{"compound": "H/4H-SiC(0001) (1 ML, Si on-top sites)", "system": "band of the symmetric C-H stretch of CH3 bonded to N (6 modes per cell) at the reacting site after the step Si-H* + Hf(NMe2)4 → Si-Hf(NMe2)3* + HNMe2, 1.0 nm² cell", "method": "r²SCAN+rVV10", "remark": "the product may have lower forms", "average interatomic distance in the bonds that stretch [Å]": 1.101, "Cartesian harmonic force constant k coupling the two atoms along their bond [eV/Å²]": 27.6}